DFT results

Zr6Cu2PN (C2/m) by DFT (PBEsol) -> atomic volume 17.5 Å^3/atom